DFT results

compound & symmetry & case & functional & remark & result \\
\hline
rhombohedral AlBiO$_3$ & - & - & evGW0@r²SCAN & - & computed largest gap near E$_F$ 4.067 eV; computed HOMO-LUMO energy gap ΔE$_{HL}$ 4.067 eV \\
B$_4$P$_3$Sb & Amm2 & neutral antimony self-interstitial, 64 atoms per supercell & r2SCAN & doubtful: a label or description may not fit the structure that was computed & largest displacement of a host atom 2.644 Å \\
Pb$_7$Se$_5$Te$_2$ & C2/m & neutral lead-site vacancy (site 4 of 4), 42-atom simulation cell, with respect to the elemental phases & PBEsol & - & formation energy 2.11 eV \\
Hg3As2Cl2 & P-1 & S substituting for Cl, 1 in 10 & rVV10 & doubtful & substitutional energy 1.19 eV \\
Sb$_3$O$_4$Cl & P2/c & neutral chlorine self-interstitial, 32-atom simulation cell, with respect to the elemental phases & PBEsol & - & formation energy 1.33 eV \\
Cd6S5Se & C222 & I substituting for S (site 2 of 3), 1 in 10 & HSE06 & - & computed largest gap near E$_F$ 1.767 eV; computed HOMO-LUMO energy gap ΔE$_{HL}$ 0.000 eV \\
Co$_6$Ti$_7$ & R$\bar{3}$m & - & SevenNet-0 (machine-learned potential) & - & stiffness matrix element C44 16.87 GPa; Poisson's ratio ν$_H$ in the Hill approximation 0.405; polycrystalline longitudinal elastic wave velocity v$_l$ 5.611 km/s; polycrystalline transverse sound velocity 2.242 km/s; Debye temperature Θ$_D$ from the average sound velocity 317.5 K \\
InHfSe$_2$(11$\bar{2}$0) slab & R3m & film thickness 5.4 Å & SevenNet-l3i5 (machine-learned potential) & - & E$_{surf}$ 0.41 J/m^2 \\
WCs$_2$O$_2$F$_4$(010) slab & C2/m & film thickness 9.2 Å & HISS & - & computed E$_g$^dir 4.927 eV \\
In$_5$Y$_4$Sr & P4/mmm & - & rev-vdW-DF2 & - & electronic density of states near the Fermi level (within about 0.2 eV) 0.599 states/eV per atom \\
TiSrF$_6$ & Fm$\bar{3}$m & - & HISS & doubtful & electron effective mass m* 4.97 mₑ \\
Rb$_4$CsI$_5$(11$\bar{2}$0) slab & R$\bar{3}$m & film thickness 10.4 Å & PBEsol & - & computed E$_g$^dir 3.506 eV \\
AlGa$_2$Zr$_6$ & - & (10$\bar{1}$0)-oriented film, thickness ≈ 13 Å, indices referred to the ordered cell & WC & - & work function φ 3.23 eV \\
Ni$_4$ZrP$_2$ & P4$_2$/mnm & neutral nickel antisite on the phosphorus site, 28-atom simulation cell, with respect to the elemental phases & HSE06 & doubtful: it includes the strain energy of another functional's geometry & formation energy 3.58 eV \\
AgKF$_6$ & R$\bar{3}$m & mercury-for-silver substitution, site fraction 1/4 & LDA & doubtful: it includes the strain energy of another functional's geometry & substitutional energy 0.47 eV \\
SnScO$_2$ & R$\bar{3}$m & - & LDA & doubtful: it includes the strain energy of another functional's geometry & E$_f$ -2.79 eV per atom \\
BiTeO$_4$ & P1 & lead-for-bismuth substitution (site 3 of 3), site fraction 1/8 & r²SCAN+rVV10 & - & computed HOMO-LUMO energy gap ΔE$_{HL}$ 0.000 eV \\
AlGa$_3$N$_4$(11$\bar{2}$0) slab & R3m & film thickness 6.3 Å & optB88-vdW & - & electron affinity χ 4.02 eV \\
MnCrO$_4$ & Cmcm & indium-for-chromium substitution, site fraction 1/6 & HSEsol & not the ground state; doubtful: the cell's symmetry or starting geometry may have kept it from a lower structure & computed largest gap near E$_F$ 1.396 eV; computed HOMO-LUMO energy gap ΔE$_{HL}$ 1.396 eV \\
NiB2O4 & C2/c & - & GW (G0W0 from HSE06) & not the ground state & computed largest gap near E$_F$ 7.416 eV; computed HOMO-LUMO energy gap ΔE$_{HL}$ 7.416 eV \\
Al$_4$Ni$_2$Ru$_3$Nb(010) slab & Amm2 & film thickness 6.3 Å & PBEsol & - & electronic density of states near the Fermi level (within about 0.2 eV) 0.670 states/eV per atom \\
ZnAu$_4$Sr$_2$Ge$_3$ & P$\bar{4}$m2 & neutral germanium self-interstitial, 30-atom simulation cell, with respect to the elemental phases & HSE06 & doubtful: it includes the strain energy of another functional's geometry & formation energy 2.10 eV \\
CrTa$_2$C$_3$ & P$\bar{3}$m1 & neutral chromium-site vacancy, 48 atoms per supercell & PBEsol+DMFT & - & max. long-lived d moment (PM state) 1.680 μB; max. instantaneous d moment 2.426 μB \\
Ni4Cu & I4/m & - & BEEF-vdW & - & net magnetic moment μ 0.41 μB per atom \\